Relaxed structures from a DFT study of Pd at the Σ5 (001) twist grain boundary in fcc Cu

They can include metastable forms and reference structures, such as a clean host or a free molecule. Learned potentials proposed many of the starting structures, and made any amorphous part.

A periodic cell (Cu149Pd), relaxed in r2SCAN with the first 20 atoms held:
150
Lattice="5.6536 5.6536 0 -5.6536 5.6536 0 -2.8221 -0.5261 27.4167" pbc="T T T"
Cu 0.778 2.521 0.184
Cu -0.217 4.824 0.183
Cu -3.695 6.005 0.18
Cu 1.959 6.004 0.18
Cu -1.391 6.999 0.187
Cu 4.263 6.999 0.187
Cu 0.778 8.175 0.184
Cu -0.217 10.479 0.183
Cu -1.39 2.632 25.441
Cu -3.695 3.625 25.447
Cu -5.87 4.803 25.442
Cu -0.216 4.804 25.442
Cu -4.876 7.107 25.445
Cu 0.778 7.106 25.445
Cu -1.39 8.286 25.441
Cu -3.695 9.279 25.447
Cu -2.543 0.307 25.665
Cu -2.543 5.96 25.665
Cu -5.37 3.142 27.379
Cu 0.284 3.142 27.379
Cu -0.864 3.119 1.921
Cu -4.207 4.23 1.916
Cu 1.448 4.23 1.915
Cu -1.979 5.346 1.918
Cu 3.675 5.346 1.918
Cu -3.091 7.656 1.92
Cu 2.563 7.657 1.918
Cu -0.864 8.773 1.92
Cu 0.294 0.848 1.981
Cu 0.294 6.501 1.982
Cu -1.402 1.415 3.72
Cu 0.868 2.554 3.72
Cu -2.526 3.677 3.73
Cu 3.128 3.677 3.731
Cu -0.264 4.799 3.719
Cu -3.649 5.936 3.72
Cu 2.006 5.937 3.72
Cu -1.402 7.069 3.721
Cu 0.868 8.208 3.721
Cu -0.264 10.453 3.72
Cu 0.31 0.85 5.502
Cu -0.818 3.112 5.511
Cu -4.211 4.246 5.513
Cu 1.441 4.247 5.511
Cu -1.948 5.372 5.511
Cu 3.705 5.375 5.513
Cu 0.31 6.503 5.502
Cu -3.084 7.635 5.51
Cu 2.572 7.636 5.509
Cu -0.819 8.766 5.51
Cu -1.374 1.417 7.296
Cu 0.883 2.55 7.296
Cu -2.502 3.679 7.297
Cu -0.243 4.811 7.305
Cu -3.638 5.941 7.297
Cu 2.014 5.945 7.296
Cu -1.376 7.068 7.292
Cu 0.885 8.202 7.293
Cu -2.507 9.335 7.293
Cu -0.243 10.464 7.304
Cu -3.06 1.987 9.078
Cu -0.798 3.109 9.096
Cu -4.183 4.237 9.086
Cu 1.467 4.253 9.087
Cu -1.936 5.375 9.088
Cu 3.715 5.378 9.085
Cu -5.323 6.512 9.086
Cu 0.324 6.52 9.088
Cu -3.061 7.643 9.075
Cu -0.807 8.761 9.08
Cu -5.88 4.792 10.824
Cu -0.226 4.829 10.833
Cu -1.372 1.413 10.883
Cu 0.956 2.545 10.878
Cu -2.498 3.649 10.903
Cu -3.607 5.953 10.87
Cu 2.043 5.985 10.886
Cu -1.399 7.102 10.894
Cu 0.912 8.192 10.891
Cu -2.495 9.333 10.899
Cu -4.194 4.276 12.63
Cu -1.939 5.37 12.629
Cu 3.78 5.351 12.635
Cu -5.313 6.414 12.606
Cu 0.248 6.494 12.633
Pd -0.694 3.107 12.734
Cu 1.508 4.389 12.652
Cu -0.737 8.795 12.656
Cu -3.118 1.962 12.876
Cu -3.092 7.675 12.86
Cu -5.957 4.821 14.587
Cu -0.316 4.878 14.629
Cu 1.971 3.649 14.823
Cu -3.669 3.675 14.832
Cu 2.987 5.938 14.789
Cu -2.675 5.977 14.786
Cu -4.869 7.159 14.793
Cu 0.827 7.166 14.81
Cu -1.482 8.159 14.805
Cu -1.538 2.486 14.912
Cu -4.311 5.388 16.545
Cu -0.884 6.508 16.546
Cu -2.004 9.913 16.54
Cu -0.887 0.82 16.556
Cu -3.175 1.98 16.632
Cu 0.224 3.149 16.557
Cu -2.007 4.286 16.558
Cu 1.345 5.379 16.553
Cu -3.159 7.641 16.598
Cu 0.225 8.81 16.554
Cu -1.446 2.561 18.342
Cu -3.715 3.703 18.349
Cu 1.94 3.694 18.343
Cu -2.582 5.952 18.348
Cu -4.853 7.084 18.347
Cu -1.447 8.217 18.346
Cu -5.974 4.82 18.359
Cu -0.321 4.825 18.357
Cu 3.071 5.938 18.352
Cu 0.794 7.085 18.357
Cu -0.879 0.868 20.133
Cu -3.14 1.996 20.122
Cu -5.399 3.128 20.144
Cu 0.254 3.127 20.139
Cu -2.007 4.256 20.13
Cu -4.27 5.39 20.132
Cu 1.383 5.386 20.132
Cu -0.882 6.521 20.136
Cu -3.142 7.651 20.124
Cu -2.007 9.909 20.133
Cu -2.565 0.302 21.907
Cu -1.442 2.562 21.917
Cu -3.686 3.692 21.915
Cu -5.957 4.832 21.919
Cu -0.304 4.831 21.918
Cu -2.566 5.955 21.907
Cu -4.825 7.079 21.917
Cu 0.829 7.077 21.916
Cu -1.442 8.215 21.918
Cu -3.687 9.347 21.916
Cu -3.111 1.973 23.713
Cu -5.379 3.128 23.651
Cu 0.274 3.129 23.651
Cu -2 4.284 23.713
Cu -4.226 5.399 23.713
Cu 1.428 5.399 23.713
Cu -6.537 6.512 23.713
Cu -0.883 6.511 23.713
Cu -3.111 7.627 23.713
Cu -1.999 9.938 23.713

A periodic cell (Cu149Pd), relaxed in r2SCAN with the first 20 atoms held:
150
Lattice="5.6536 5.6536 0 -5.6536 5.6536 0 -2.8221 -0.5261 27.4167" pbc="T T T"
Cu 0.778 2.521 0.184
Cu -0.217 4.824 0.183
Cu -3.695 6.005 0.18
Cu 1.959 6.004 0.18
Cu -1.391 6.999 0.187
Cu 4.263 6.999 0.187
Cu 0.778 8.175 0.184
Cu -0.217 10.479 0.183
Cu -1.39 2.632 25.441
Cu -3.695 3.625 25.447
Cu -5.87 4.803 25.442
Cu -0.216 4.804 25.442
Cu -4.876 7.107 25.445
Cu 0.778 7.106 25.445
Cu -1.39 8.286 25.441
Cu -3.695 9.279 25.447
Cu -2.543 0.307 25.665
Cu -2.543 5.96 25.665
Cu -5.37 3.142 27.379
Cu 0.284 3.142 27.379
Cu -0.875 3.118 1.918
Cu -4.216 4.229 1.916
Cu 1.437 4.229 1.915
Cu -1.99 5.345 1.916
Cu 3.663 5.345 1.916
Cu -3.102 7.655 1.918
Cu 2.552 7.655 1.918
Cu -0.875 8.772 1.918
Cu 0.283 0.847 1.98
Cu 0.283 6.5 1.98
Cu -1.423 1.414 3.717
Cu 0.846 2.553 3.718
Cu -2.545 3.675 3.728
Cu 3.107 3.675 3.727
Cu -0.285 4.797 3.718
Cu -3.668 5.935 3.718
Cu 1.984 5.934 3.717
Cu -1.422 7.066 3.717
Cu 0.847 8.205 3.717
Cu -0.285 10.45 3.713
Cu 0.279 0.846 5.494
Cu -0.849 3.109 5.511
Cu -4.244 4.243 5.505
Cu 1.41 4.244 5.511
Cu -1.979 5.369 5.511
Cu 3.675 5.37 5.505
Cu 0.279 6.501 5.5
Cu -3.113 7.633 5.504
Cu 2.54 7.632 5.504
Cu -0.85 8.764 5.505
Cu -1.413 1.405 7.289
Cu 0.848 2.541 7.288
Cu -2.55 3.67 7.29
Cu -0.285 4.807 7.307
Cu -3.686 5.936 7.288
Cu 1.977 5.943 7.288
Cu -1.42 7.069 7.288
Cu 0.841 8.205 7.288
Cu -2.541 9.332 7.291
Cu -0.285 10.461 7.303
Cu -0.854 3.071 9.063
Cu -4.246 4.227 9.093
Cu 1.446 4.239 9.063
Cu -2.021 5.375 9.062
Cu 3.672 5.387 9.093
Cu -5.36 6.502 9.094
Cu 0.282 6.541 9.063
Cu -3.114 7.633 9.083
Cu 2.54 7.633 9.083
Cu -0.866 8.764 9.093
Cu -5.942 4.807 10.837
Cu -1.411 1.435 10.909
Cu 0.907 2.506 10.919
Cu -2.589 3.614 10.917
Pd -0.289 4.808 10.851
Cu -3.66 5.93 10.908
Cu 2.014 6 10.919
Cu -1.481 7.11 10.92
Cu 0.836 8.18 10.906
Cu -2.568 9.338 10.907
Cu -4.293 4.27 12.646
Cu -5.404 6.457 12.649
Cu -0.823 8.812 12.649
Cu -0.742 3.091 12.704
Cu 1.429 4.351 12.7
Cu -2.008 5.262 12.706
Cu 3.714 5.343 12.651
Cu 0.17 6.525 12.703
Cu -3.113 1.986 12.888
Cu -3.113 7.639 12.888
Cu -5.939 4.821 14.6
Cu -0.285 4.821 14.612
Cu -1.457 2.493 14.843
Cu -3.606 3.692 14.816
Cu 2.049 3.657 14.839
Cu -2.615 5.995 14.84
Cu 3.039 5.961 14.818
Cu -4.805 7.157 14.814
Cu 0.883 7.158 14.837
Cu -1.422 8.148 14.821
Cu -0.844 0.838 16.558
Cu -3.113 1.998 16.622
Cu 0.267 3.151 16.558
Cu -1.959 4.274 16.559
Cu -4.272 5.386 16.557
Cu 1.389 5.377 16.557
Cu -0.835 6.499 16.558
Cu -3.113 7.652 16.622
Cu 0.277 8.812 16.558
Cu -1.95 9.919 16.559
Cu -1.407 2.565 18.352
Cu -3.677 3.703 18.354
Cu 1.976 3.701 18.352
Cu -5.936 4.825 18.366
Cu -0.283 4.825 18.363
Cu -2.546 5.949 18.351
Cu 3.108 5.947 18.352
Cu -4.818 7.087 18.354
Cu 0.839 7.087 18.353
Cu -1.404 8.218 18.353
Cu -0.851 0.87 20.138
Cu -3.112 1.998 20.126
Cu -5.37 3.129 20.146
Cu 0.283 3.13 20.146
Cu -1.978 4.259 20.136
Cu -4.241 5.391 20.137
Cu 1.413 5.39 20.136
Cu -0.851 6.523 20.137
Cu -3.112 7.652 20.126
Cu -1.978 9.912 20.136
Cu -2.546 0.303 21.91
Cu -1.423 2.563 21.92
Cu -3.667 3.694 21.919
Cu -5.937 4.833 21.921
Cu -0.283 4.833 21.921
Cu -2.546 5.957 21.909
Cu -4.805 7.08 21.919
Cu 0.849 7.079 21.919
Cu -1.422 8.216 21.919
Cu -3.667 9.347 21.919
Cu -3.101 1.974 23.715
Cu -5.37 3.129 23.652
Cu 0.284 3.129 23.652
Cu -1.99 4.285 23.714
Cu -4.215 5.4 23.716
Cu 1.439 5.4 23.716
Cu -6.527 6.512 23.713
Cu -0.873 6.512 23.713
Cu -3.101 7.627 23.715
Cu -1.989 9.938 23.714

A slab (Cu149Pd), relaxed in r2SCAN with the first 20 atoms held:
150
Lattice="5.6536 5.6536 0 -5.6536 5.6536 0 0 0 38.16" pbc="T T F"
Cu 0.785 1.468 17.111
Cu -1.386 2.646 17.111
Cu 1.963 3.638 17.111
Cu -0.207 4.817 17.111
Cu 0.785 7.121 17.111
Cu -1.386 8.3 17.111
Cu 1.963 9.292 17.111
Cu -0.207 10.47 17.111
Cu -2.538 5.969 17.332
Cu 3.116 5.969 17.332
Cu 0.289 3.142 19.046
Cu 0.289 8.796 19.046
Cu -3.035 4.294 19.266
Cu 2.619 4.294 19.266
Cu -0.863 5.473 19.266
Cu 4.791 5.473 19.266
Cu -4.213 6.466 19.266
Cu 1.441 6.465 19.266
Cu -2.042 7.644 19.266
Cu 3.612 7.644 19.266
Cu 0.854 1.446 6.489
Cu -1.408 2.576 6.489
Cu -3.669 3.708 6.489
Cu 1.985 3.708 6.489
Cu -0.277 4.838 6.489
Cu -2.538 5.969 6.489
Cu 3.115 5.969 6.489
Cu 0.854 7.1 6.489
Cu -1.408 8.23 6.489
Cu -0.277 10.492 6.489
Cu -0.842 0.881 8.22
Cu 0.289 3.142 8.22
Cu -1.972 4.272 8.22
Cu 3.681 4.272 8.22
Cu -4.235 5.403 8.22
Cu 1.419 5.403 8.22
Cu -0.842 6.535 8.22
Cu -3.104 7.666 8.22
Cu 2.55 7.665 8.22
Cu 0.289 8.796 8.22
Cu 0.853 1.447 10.013
Cu -1.407 2.578 10.013
Cu -3.67 3.707 10.013
Cu 1.984 3.707 10.013
Cu -0.276 4.838 10.013
Cu -2.538 5.969 10.011
Cu 3.115 5.969 10.012
Cu 0.853 7.1 10.013
Cu -1.407 8.231 10.013
Cu -0.276 10.491 10.013
Cu -0.842 0.882 11.797
Cu 0.289 3.142 11.807
Cu -1.971 4.273 11.797
Cu 3.682 4.273 11.797
Cu -4.234 5.402 11.797
Cu 1.42 5.402 11.797
Cu -0.842 6.536 11.796
Cu -3.105 7.665 11.797
Cu 2.549 7.665 11.797
Cu 0.289 8.796 11.807
Cu 0.854 1.438 13.583
Cu -1.415 2.577 13.583
Cu -3.661 3.708 13.583
Cu 1.993 3.708 13.583
Cu -0.277 4.846 13.583
Cu -2.538 5.969 13.573
Cu 3.116 5.969 13.573
Cu 0.854 7.092 13.583
Cu -1.415 8.23 13.583
Cu -0.277 10.5 13.583
Cu 0.289 3.142 15.318
Cu 0.289 8.796 15.318
Cu -0.867 0.871 15.381
Cu -1.982 4.298 15.381
Cu 3.671 4.298 15.381
Cu -4.209 5.413 15.381
Cu 1.445 5.413 15.381
Cu -0.867 6.525 15.381
Cu -3.094 7.64 15.381
Cu 2.56 7.64 15.381
Cu -0.267 1.471 21.001
Cu 1.96 2.587 21.001
Cu -1.383 3.698 21.001
Cu -4.809 4.813 21
Cu 0.845 4.814 21.002
Cu -0.267 7.125 21.001
Cu 1.96 8.24 21.002
Cu -1.383 9.351 21.002
Cu -2.538 5.969 21.065
Cu 3.116 5.969 21.064
Cu -1.972 2.019 22.802
Cu 0.289 3.142 22.812
Cu -3.104 4.265 22.804
Cu 2.549 4.265 22.803
Cu -0.834 5.403 22.803
Cu 4.82 5.403 22.802
Cu -4.242 6.535 22.802
Cu 1.411 6.535 22.803
Cu -1.972 7.673 22.804
Cu 0.289 8.796 22.814
Cu -0.278 1.446 24.593
Cu 1.985 2.575 24.593
Cu -1.407 3.708 24.594
Cu -4.798 4.839 24.594
Cu 0.855 4.838 24.595
Cu -2.538 5.97 24.585
Cu 3.116 5.969 24.583
Cu -0.278 7.1 24.593
Cu 1.985 8.229 24.595
Cu -1.406 9.363 24.595
Cu -1.974 2.01 26.381
Cu 0.288 3.141 26.382
Cu -3.102 4.274 26.38
Cu 2.552 4.274 26.38
Cu -0.844 5.405 26.381
Cu 4.811 5.406 26.381
Cu -4.233 6.534 26.381
Cu 1.42 6.532 26.381
Cu -1.973 7.666 26.381
Cu 0.29 8.796 26.382
Cu -0.277 1.446 28.173
Cu 1.983 2.577 28.172
Cu -1.408 3.706 28.171
Cu -4.799 4.84 28.171
Cu 0.852 4.835 28.174
Cu -2.542 5.972 28.175
Cu 3.117 5.969 28.173
Cu -0.277 7.099 28.169
Cu 1.989 8.228 28.174
Cu -1.405 9.365 28.174
Cu -1.973 2.007 29.976
Cu 0.285 3.143 29.976
Cu -3.104 4.273 29.966
Cu 2.55 4.273 29.966
Cu -0.847 5.407 29.967
Cu 4.816 5.403 29.976
Cu -4.234 6.539 29.976
Cu 1.416 6.529 29.968
Cu -1.969 7.671 29.967
Cu 0.294 8.793 29.967
Cu 2.033 2.613 31.72
Cu -1.443 3.756 31.72
Cu -4.764 4.79 31.72
Cu 0.832 4.832 31.706
Cu 3.067 5.933 31.719
Cu -2.545 5.99 31.706
Cu -0.276 7.1 31.703
Cu 1.991 8.21 31.706
Cu -1.386 9.367 31.706
Pd -0.276 1.446 31.857

A slab (Cu149Pd), relaxed in r2SCAN with the first 20 atoms held:
150
Lattice="5.6536 5.6536 0 -5.6536 5.6536 0 0 0 38.16" pbc="T T F"
Cu 0.785 1.468 17.111
Cu -1.386 2.646 17.111
Cu 1.963 3.638 17.111
Cu -0.207 4.817 17.111
Cu 0.785 7.121 17.111
Cu -1.386 8.3 17.111
Cu 1.963 9.292 17.111
Cu -0.207 10.47 17.111
Cu -2.538 5.969 17.332
Cu 3.116 5.969 17.332
Cu 0.289 3.142 19.046
Cu 0.289 8.796 19.046
Cu -3.035 4.294 19.266
Cu 2.619 4.294 19.266
Cu -0.863 5.473 19.266
Cu 4.791 5.473 19.266
Cu -4.213 6.466 19.266
Cu 1.441 6.465 19.266
Cu -2.042 7.644 19.266
Cu 3.612 7.644 19.266
Cu 0.855 1.446 6.488
Cu -1.407 2.576 6.488
Cu -3.668 3.707 6.488
Cu 1.985 3.708 6.488
Cu -0.277 4.838 6.488
Cu -2.538 5.969 6.488
Cu 3.116 5.968 6.488
Cu 0.855 7.099 6.488
Cu -1.407 8.23 6.488
Cu -0.277 10.492 6.488
Cu -0.842 0.881 8.22
Cu 0.289 3.142 8.219
Cu -1.972 4.272 8.22
Cu 3.682 4.272 8.22
Cu -4.234 5.403 8.22
Cu 1.419 5.403 8.22
Cu -0.841 6.534 8.22
Cu -3.103 7.665 8.22
Cu 2.55 7.665 8.22
Cu 0.289 8.795 8.219
Cu 0.853 1.446 10.013
Cu -1.406 2.577 10.013
Cu -3.669 3.706 10.013
Cu 1.984 3.706 10.013
Cu -0.276 4.837 10.013
Cu -2.538 5.969 10.011
Cu 3.116 5.969 10.011
Cu 0.854 7.1 10.013
Cu -1.406 8.231 10.013
Cu -0.276 10.491 10.013
Cu -0.842 0.882 11.797
Cu 0.289 3.142 11.807
Cu -1.971 4.273 11.797
Cu 3.682 4.273 11.797
Cu -4.234 5.402 11.797
Cu 1.42 5.402 11.797
Cu -0.842 6.536 11.797
Cu -3.105 7.665 11.797
Cu 2.549 7.664 11.797
Cu 0.289 8.796 11.807
Cu 0.855 1.438 13.583
Cu -1.415 2.576 13.582
Cu -3.661 3.708 13.582
Cu 1.993 3.708 13.583
Cu -0.277 4.846 13.583
Cu -2.538 5.969 13.573
Cu 3.116 5.969 13.573
Cu 0.855 7.091 13.583
Cu -1.415 8.23 13.583
Cu -0.277 10.499 13.583
Cu 0.289 3.142 15.318
Cu 0.289 8.796 15.318
Cu -0.867 0.871 15.381
Cu -1.982 4.298 15.381
Cu 3.672 4.298 15.381
Cu -4.209 5.413 15.381
Cu 1.445 5.413 15.381
Cu -0.867 6.525 15.381
Cu -3.094 7.64 15.381
Cu 2.56 7.64 15.381
Cu -0.267 1.471 21
Cu 1.961 2.586 21.003
Cu -1.383 3.698 21.001
Cu -4.809 4.813 21.001
Cu 0.844 4.813 21.002
Cu -0.267 7.125 21
Cu 1.961 8.24 21.001
Cu -1.382 9.352 21.002
Cu -2.538 5.969 21.064
Cu 3.116 5.969 21.065
Cu -1.972 2.02 22.803
Cu 0.288 3.142 22.814
Cu -3.104 4.265 22.804
Cu 2.55 4.265 22.8
Cu -0.834 5.403 22.802
Cu 4.821 5.403 22.804
Cu -4.242 6.534 22.802
Cu 1.411 6.536 22.804
Cu -1.971 7.671 22.804
Cu 0.29 8.796 22.813
Cu -0.278 1.446 24.595
Cu 1.985 2.576 24.592
Cu -1.407 3.709 24.596
Cu -4.797 4.837 24.597
Cu 0.857 4.838 24.592
Cu -2.538 5.968 24.586
Cu 3.116 5.969 24.582
Cu -0.277 7.1 24.595
Cu 1.986 8.23 24.596
Cu -1.407 9.362 24.592
Cu -1.97 2.009 26.38
Cu 0.294 3.145 26.383
Cu -3.101 4.274 26.39
Cu 2.552 4.274 26.381
Cu -0.84 5.407 26.38
Cu 4.807 5.402 26.381
Cu -4.236 6.534 26.38
Cu 1.424 6.53 26.381
Cu -1.976 7.668 26.381
Cu 0.287 8.793 26.381
Cu -0.276 1.446 28.179
Cu 1.976 2.583 28.181
Cu -1.384 3.707 28.163
Cu -4.821 4.839 28.162
Cu 0.862 4.848 28.181
Cu -2.537 5.991 28.164
Cu 3.125 5.962 28.182
Cu -0.276 7.099 28.18
Cu 1.985 8.208 28.163
Cu -1.413 9.352 28.181
Cu -1.946 1.979 29.997
Cu 0.286 3.158 29.989
Pd -3.104 4.273 30.029
Cu 2.55 4.273 29.982
Cu -0.809 5.43 29.997
Cu 4.816 5.387 29.99
Cu 1.435 6.538 29.99
Cu -4.26 6.567 29.997
Cu -1.987 7.662 29.99
Cu 0.258 8.769 29.997
Cu -0.276 1.446 31.747
Cu 1.963 2.599 31.738
Cu 0.876 4.86 31.738
Cu 3.138 5.947 31.738
Cu -0.276 7.1 31.747
Cu -1.429 9.339 31.738
Cu -1.344 3.703 31.777
Cu -2.533 6.032 31.777
Cu 1.981 8.168 31.777
Cu 0.791 10.496 31.777
